Mg3Nb6O11 (P-3m1), point defect Mo_Mg (4-fold site), 1 in 6 by optB88-vdW (remark: doubtful: the moment doesn't fit the electron count, so bands are partly filled on this k-mesh) => total magnetic moment per cell 2.344 μB, largest on-site spin moment 1.592 μB
AuGaS2 (Cc), (010) surface, 16.8 Å film by r2SCAN+D3(BJ)-ATM+SOC (remark: doubtful: it includes the strain energy of another functional's geometry) => specific surface energy 0.46 J/m²
In8Al15GeAs20Sb4 (P3m1) by r²SCAN (remark: doubtful: the moment doesn't fit the electron count, so bands are partly filled on this k-mesh) => largest on-site spin moment 0.098 μB
chalcopyrite CuAlS2, point defect Cr_Cu, 1 in 10 by HSE06 => a-axis length 5.365 Å, unit-cell parameter c 10.48 Å, ⟨dNN⟩ (dopant site, 4-fold coordination) 2.453 Å, change in average atomic volume 0.951 %
HfGeO4 (I41/amd) by OFR2 => harmonic mean of the directional hole effective masses 2.363 m_0
AuCu4 (I4/mmm), (110) facet, 3.8 Å film by HSE06 => DOS within ~0.2 eV of EF 0.272 states/eV per atom
Ti3Ni4Ge2Si2 (C2/m), point defect Au_Ni, 1 in 12 by HSE06 => theoretical E_gap (HOMO-LUMO) 0.000 eV
RbKS (Pnma), (010) facet, 9.9 Å film by GGA-PBEsol => ionisation energy 3.15 eV